[HSE06 on r2SCAN geometries] underdense amorphous InGaZnO4 of density 5.24 g/cm³, Ga atom (bonded to 5 O; to 4 O without the defect; 2.56 Å from the defect) at an O vacancy (charge 0; the missing O was bonded to 2 Ga and 1 Zn; nearest metals Zn at 1.5 Å, Ga at 1.5 Å, Ga at 2.6 Å, In at 3.3 Å and In at 3.8 Å) (remark: such values missed their lab check; a learned potential made the glass; includes a lasting rearrangement of the glass): quadrupole coupling C_Q of ⁷¹Ga = 19.1 MHz